formula	symmetry	case	method	work function Φ [eV]
Hg$_{4}$Pt(211) surface	Im$\bar{3}$m	outermost layer 2 Hg, subsurface PtHg$_{2}$	r2SCAN	4.1
RuPdAl2	P4/mmm	(001) surface, ending in Pd over Al	r2SCAN	4.3
Pd$_{5}$Y$_{2}$Si$_{2}$(100) surface	P4/mmm	outermost layer Y$_{2}$Pd$_{2}$, subsurface Pd$_{3}$Si$_{2}$	r2SCAN	3.7
Zn$_{2}$TiMg(001) surface	P4/mmm	outermost layer a half layer of MgTi, subsurface 2 Zn	r2SCAN	3.5
Ag3Zn5	Cmmm	(001) surface, ending in Ag2Zn2 over AgZn3	r2SCAN	4.6
GdPd2Ge2	I4/mmm	(103) surface, ending in Pd over Ge	r2SCAN	4.3
FeSc$_{6}$Te$_{2}$(11$\bar{2}$0) surface	P$\bar{6}$2m	outermost layer Sc, subsurface 2 Sc	r2SCAN	3.0
Al$_{2}$Pt$_{2}$PdZr$_{3}$Mg(131) surface	Amm2	outermost layer PdAl, subsurface Zr	r2SCAN	4.2